Simulation summary

When Ti3FeRh2 (P4/mmm) (on the lattice of Zr3FeRh2) is calculated with PBEsol+DMFT, the highest long-lived on-site d-electron moment in the paramagnetic (PM) phase is 1.056 Bohr magnetons, the maximum equal-time d-shell moment is 2.008 Bohr magnetons and the ratio of the quasiparticle effective mass to the band mass is 1.782.
When NbCrN (P4/nmm) is calculated with PBEsol+DMFT, the highest long-lived on-site d-electron moment in the paramagnetic (PM) phase is 0.107 Bohr magnetons, the maximum equal-time d-shell moment is 1.916 Bohr magnetons and the ratio of the quasiparticle effective mass to the band mass is 1.224.
We ran PBEsol+DMFT on NbSi4C5 (P3m1) and found that its highest long-lived on-site d-electron moment in the paramagnetic (PM) phase is 0.139 Bohr magnetons, its maximum equal-time d-shell moment is 1.632 Bohr magnetons and its ratio of the quasiparticle effective mass to the band mass is 1.076.
We ran PBEsol+DMFT on AlB2-type manganese diboride (+1.12% shear strain between [0001] and [11-20]) and found that its highest long-lived on-site d-electron moment in the paramagnetic (PM) phase is 1.809 Bohr magnetons and its maximum equal-time d-shell moment is 2.495 Bohr magnetons.
When HfTi₂Te₆ (P3̄1m) is calculated with PBEsol+DMFT, the highest long-lived on-site d-electron moment in the paramagnetic (PM) phase is 0.124 Bohr magnetons, the maximum equal-time d-shell moment is 1.532 Bohr magnetons and the ratio of the quasiparticle effective mass to the band mass is 1.127.
When V₈Pd (I4/mmm) (at 3 GPa) is calculated with PBEsol+DMFT, the highest long-lived on-site d-electron moment in the paramagnetic (PM) phase is 0.215 Bohr magnetons, the maximum equal-time d-shell moment is 1.915 Bohr magnetons and the ratio of the quasiparticle effective mass to the band mass is 1.290.
We ran PBEsol+DMFT on WFe₂Ni (P4/mmm) (at 7.5 GPa) and found that its highest long-lived on-site d-electron moment in the paramagnetic (PM) phase is 0.547 Bohr magnetons, its maximum equal-time d-shell moment is 1.840 Bohr magnetons and its ratio of the quasiparticle effective mass to the band mass is 1.742.
When IrNiCu₄ (P4/mmm) is calculated with PBEsol+DMFT, the highest long-lived on-site d-electron moment in the paramagnetic (PM) phase is 0.217 Bohr magnetons, the maximum equal-time d-shell moment is 1.000 Bohr magnetons and the ratio of the quasiparticle effective mass to the band mass is 1.224.
We ran PBEsol+DMFT on MoSiC2 (P63mc) and found that its highest long-lived on-site d-electron moment in the paramagnetic (PM) phase is 0.131 Bohr magnetons, its maximum equal-time d-shell moment is 1.744 Bohr magnetons and its ratio of the quasiparticle effective mass to the band mass is 1.117.
We ran PBEsol+DMFT on Nb₂ZnCl₆ (C2/m) and found that its highest long-lived on-site d-electron moment in the paramagnetic (PM) phase is 0.256 Bohr magnetons, its maximum equal-time d-shell moment is 1.602 Bohr magnetons and its ratio of the quasiparticle effective mass to the band mass is 1.377.
We ran PBEsol+DMFT on A15 Mo₃Sn (Pm3̄n) and found that its highest long-lived on-site d-electron moment in the paramagnetic (PM) phase is 0.070 Bohr magnetons, its maximum equal-time d-shell moment is 1.767 Bohr magnetons and its ratio of the quasiparticle effective mass to the band mass is 1.120.
We ran PBEsol+DMFT on Zr₂NbAg (P4/mmm) and found that its highest long-lived on-site d-electron moment in the paramagnetic (PM) phase is 0.180 Bohr magnetons, its maximum equal-time d-shell moment is 1.761 Bohr magnetons and its ratio of the quasiparticle effective mass to the band mass is 1.054.
We ran PBEsol+DMFT on 3R-molybdenum(IV) selenide (R3m) (-1.2% biaxial strain in the (0001) plane) and found that its highest long-lived on-site d-electron moment in the paramagnetic (PM) phase is 0.060 Bohr magnetons and its maximum equal-time d-shell moment is 1.752 Bohr magnetons.
We ran PBEsol+DMFT on Hf4VS6Se4 (P3m1) (on the lattice of Hf4ZrS6Se4) and found that its highest long-lived on-site d-electron moment in the paramagnetic (PM) phase is 1.200 Bohr magnetons, its maximum equal-time d-shell moment is 2.020 Bohr magnetons and its ratio of the quasiparticle effective mass to the band mass is 2.156.
When Ti₂N (dititanium nitride) (P3̄m1) (on the lattice of Hf2N) is calculated with PBEsol+DMFT, the highest long-lived on-site d-electron moment in the paramagnetic (PM) phase is 0.160 Bohr magnetons, the maximum equal-time d-shell moment is 1.564 Bohr magnetons and the ratio of the quasiparticle effective mass to the band mass is 1.252.
When MnFe₂Co₃ (P2/m) is calculated with PBEsol+DMFT, the highest long-lived on-site d-electron moment in the paramagnetic (PM) phase is 1.117 Bohr magnetons, the maximum equal-time d-shell moment is 2.315 Bohr magnetons and the ratio of the quasiparticle effective mass to the band mass is 2.218.
We ran PBEsol+DMFT on SrNi₂Si₂N (I4/mmm) (+1% uniaxial strain along [100]) and found that its highest long-lived on-site d-electron moment in the paramagnetic (PM) phase is 0.043 Bohr magnetons, its maximum equal-time d-shell moment is 0.974 Bohr magnetons and its ratio of the quasiparticle effective mass to the band mass is 1.166.
We ran PBEsol+DMFT on Hf₂WPd (P4/mmm) (+1.5% uniaxial strain along [110]) and found that its highest long-lived on-site d-electron moment in the paramagnetic (PM) phase is 0.014 Bohr magnetons, its maximum equal-time d-shell moment is 0.793 Bohr magnetons and its ratio of the quasiparticle effective mass to the band mass is 1.004.
When Fe2CoPd3 (P2/m) is calculated with PBEsol+DMFT, the highest long-lived on-site d-electron moment in the paramagnetic (PM) phase is 2.833 Bohr magnetons and the maximum equal-time d-shell moment is 2.965 Bohr magnetons.
When NbW₃CN₃ (P3m1) is calculated with PBEsol+DMFT, the highest long-lived on-site d-electron moment in the paramagnetic (PM) phase is 0.063 Bohr magnetons, the maximum equal-time d-shell moment is 1.620 Bohr magnetons and the ratio of the quasiparticle effective mass to the band mass is 1.009.
We ran PBEsol+DMFT on Mo3Ir (Pm-3n) and found that its highest long-lived on-site d-electron moment in the paramagnetic (PM) phase is 0.141 Bohr magnetons, its maximum equal-time d-shell moment is 1.770 Bohr magnetons and its ratio of the quasiparticle effective mass to the band mass is 1.110.
When B19 VPt (Pmma) is calculated with PBEsol+DMFT, the highest long-lived on-site d-electron moment in the paramagnetic (PM) phase is 0.454 Bohr magnetons, the maximum equal-time d-shell moment is 1.959 Bohr magnetons and the ratio of the quasiparticle effective mass to the band mass is 1.461.
When ZrRuZn₂ (P4/mmm) is calculated with PBEsol+DMFT, the highest long-lived on-site d-electron moment in the paramagnetic (PM) phase is 0.106 Bohr magnetons, the maximum equal-time d-shell moment is 1.447 Bohr magnetons and the ratio of the quasiparticle effective mass to the band mass is 1.073.
When V₂InC (P6₃/mmc) is calculated with PBEsol+DMFT, the highest long-lived on-site d-electron moment in the paramagnetic (PM) phase is 0.173 Bohr magnetons, the maximum equal-time d-shell moment is 1.822 Bohr magnetons and the ratio of the quasiparticle effective mass to the band mass is 1.233.